intermetallic RuAl [Pm-3m, #221], sheared along [100] on (001), cell otherwise free to relax / DFT-r2SCAN (remark: past the first instability in r2SCAN) / smallest ruthenium–aluminum separation at maximum stress between atoms that were neighbours at zero strain 2.42 Å / largest separation of initially neighbouring ruthenium and aluminum atoms at the highest stress reached 2.88 Å / shortest Ru–Ru bond length at peak stress among bonds present in the unstrained crystal 2.91 Å / largest separation of initially neighboring ruthenium atoms at the highest stress reached 3.16 Å / shortest Al–Al bond length at peak stress among bonds present in the unstrained crystal 2.91 Å / largest separation of initially neighboring aluminum atoms at the highest stress reached 3.16 Å
P21/c Hf0.5Zr0.5O2 with 6.25% of the cations replaced by In and 6.25% by Ta, relaxed lattice parameters and positions (zero stress), one Hf14Zr14In2Ta2O64 SQS, no configurational averaging / r2SCAN+rVV10 / volumetric mass density 8.097 g/cm3 / effective frequency of the polar lattice vibrations 343 cm⁻¹
reaction BCl2I(g) → BClI(g) + Cl(g) / r2SCAN-D4//ωB97X-D3(BJ) (remark: not checked against measurements) / D_0 4.86 eV
a random zinc-blende Ga0.75Al0.25As alloy / DFT-r2SCAN / mean Bader charge on aluminum atoms 2.10 e / mean Bader charge on gallium atoms 0.77 e / mean Bader charge on arsenic atoms -1.11 e
pristine NiSi(010) in the Pnma setting, where b is the smallest lattice parameter, reaction HfCl4 → HfCl3* + Cl* at a full inhibitor layer of butanethiol (bound by BuSH → C4H9S* + H*; 4.4 per nm²), less one molecule per cell,, 1.13 nm² surface unit cell / rev-vdW-DF2//r2SCAN+rVV10 (remark: not checked against measurements; a higher saddle may lie on the way; other bonds change too; the reference layer relaxed to a lower form; the slab has a lower form) / ETS relative to the separated reactants -0.28 eV / activation barrier from the adsorbed state 0.87 eV / ΔETS, inhibited minus uninhibited surface, each at its best site 1.03 eV
SiCl4 adsorbed at the hydroxylated (001) surface of anatase TiO2, with a terminal OH density of 4.7 nm⁻², molecularly adsorbed at 0.78 per nm² / HSE06-D3//r2SCAN+rVV10 (remark: not checked against measurements; the real surface's reconstruction is left out) / adsorption energy E_ads (negative = exothermic) -0.85 eV
In-doped, O-deficient tetragonal HfO2 (P42/nmc) with In on 6.25% of cation sites and compensating vacancies on 1.56% of O sites, epitaxially strained to the (111) plane of the polar phase at 0% biaxial strain, in its own lowest-energy orientation, single Hf30In2O63 SQS / r2SCAN+rVV10 (remark: the tetragonal cell is distorted, and is tetragonal only on average) / mean Born dynamical charge of In 3.53 e / mean Born dynamical charge of Hf 5.20 e / mean Born dynamical charge of O -2.59 e
amorphous SiO2 with 4.1 OH per nm², band of the O-H stretch of hydrogen-bonded OH bonded to Hf and Si (one mode per cell) at the reacting site after the step O-H* + HfCl4 → O-HfCl3* + HCl, 1.5 nm² cell / r2SCAN+rVV10 (remark: such values missed their lab check in r2SCAN+rVV10; one small patch, and a learned potential made the glass; the product may have lower forms) / band position (harmonic approximation) 3463 cm⁻¹ / harmonic frequency ω of the deuterated analog (D for H) 2522 cm⁻¹
LaPd2Ga [Pnma], r2SCAN structure, axes c < b < a / HSE06 + Boltzmann transport with a constant relaxation time (remark: the same calculation in r2SCAN missed its lab check on Hall coefficients for a constant mean free path; a component's sign depends on the scattering that is assumed) / ordinary RH (B ∥ a, B → 0, 295 K) 3.38 ×10⁻¹⁰ m³/C / weak-field ordinary Hall coefficient at 295 K with the magnetic field along the b axis 1.34 ×10⁻¹⁰ m³/C / ordinary Hall coefficient R0 in the low-field limit (T = 295 K, H ∥ c, negative for electrons) 3.81 ×10⁻¹⁰ m³/C / orientationally averaged weak-field ordinary Hall coefficient at 295 K 2.85 ×10⁻¹⁰ m³/C
Zn and Mo co-doped wurtzite AlN (6.25% and 2.08% of cation sites, respectively), 0 GPa, one Al44Zn3MoN48 quasirandom supercell, spatially uniform +P to −P switching through P6_3/mmc / r2SCAN+rVV10 (remark: this method missed its lab check; real films switch at far lower fields) / intrinsic coercive field from the maximum slope of the switching path, forward 27.9 MV/cm / intrinsic coercive field from max. dE/dP along the path, backward switching 28.7 MV/cm
a-In–Ga–Zn–O with cation ratio In:Ga:Zn = 1:4:1, Ga atom (bonded to 5 O; 2.83 Å from the defect) at an O vacancy holding one H (charge +1; as H on metal; the missing O was bonded to 3 Ga; nearest metals Ga at 1.8 Å, Ga at 2.3 Å, Ga at 2.8 Å, Ga at 3.0 Å and Ga at 3.1 Å) / DFT-r2SCAN (remark: not checked against measurements; a learned potential made the glass; without the cell's charged background, about 0.2 eV higher per unit of positive charge; with the core hole its sign may differ) / initial-state Ga 1s binding energy relative to the average for gallium in the defect-free film 0.07 eV / Ga 1s binding energy shift in the initial-state approximation, relative to the same atom without the defect -0.09 eV
V_O near the m-HfO2(001)/a-SiO2 interface, 0.6 Å deep in the a-SiO2 layer measured from interface 1, bonded to 1 Hf and 1 Si / TASK (remark: one site in one model; shallow levels aren't counted) / stable charge state (EF at VBM of monoclinic HfO2) 2 e / thermodynamically stable charge q with EF at EC of monoclinic HfO2 -1 e
scission of surface-bound CCHC(C)CHCHCC into surface-bound CCHCCHCHCC and a carbon adatom on Ru(0001) / harmonic transition-state theory on r2SCAN+rVV10//rev-vdW-DF2 (remark: the same calculation in rev-vdW-DF2 missed its lab check on barriers) / log10 k_fwd (s⁻¹) at 200 °C 0.0 / log10 k_fwd (s⁻¹) at 300 °C 2.4 / log10 k_fwd (s⁻¹) at 400 °C 4.1 / log10 of the reverse reaction rate per site in s⁻¹ at unit coverages and 300 °C 0.5
free pair of neutral calcium and zinc atoms, lowest-energy state found, zero impact parameter, as a function of c.m. collision energy / scalar-relativistic MP2 (remark: not checked against measurements) / r_min(E = 1 eV) 2.505 Å / r_min(E = 3 eV) 2.119 Å / r_min(E = 100 eV) 0.969 Å / r_min(E = 300 eV) 0.722 Å / r_min(E = 1000 eV) 0.517 Å
nitrogen vacancy (V_N) in the vicinity of the Si3N4/Si(001) interface, 3.2 Å from interface 1 in a-Si3N4, coordinated by 3 Si / DFT-HSE06 (remark: one site in one model; shallow levels aren't counted; the defect moves or rebonds away from this site) / stable charge state at the Si VBM 1 e / charge state of lowest formation energy at the Si conduction band minimum -1 e
intermetallic CaRhIn4 [Pmma, #51], crystal structure from r²SCAN, cell edges b, c, a in order of increasing length / DFT-r2SCAN / mean Fermi velocity vF 8.06 ×10⁵ m/s